First-principles data

monoclinic Cs2PbS2 (space group P21/c) by r2SCAN+rVV10 -> electron mass (at 6° from [10−1]) 0.70 m_e, electron mass (along b) 1.3 m_e, electron mass (at 13° from [101]) 1.6 m_e
orthorhombic ordered BaSe0.75S0.25 (space group Cmmm) by r2SCAN+rVV10 -> electron mass (along c) 0.42 m_e, electron mass (along a) 0.43 m_e, electron mass (along b) 0.43 m_e
Rb3Cd2MnCl9 (space group P-3m1) by r2SCAN+U+rVV10 -> electron mass (in the ab plane) 0.32 m_e, electron mass (along c) 0.34 m_e
triclinic C10H22 (space group P-1) by r2SCAN+rVV10 -> electron mass (at 21° from [110]) 1.3 m_e, electron mass (at 17° from [1−10]) 4.1 m_e, electron mass (at 10° from the normal to the ab plane) 8.8 m_e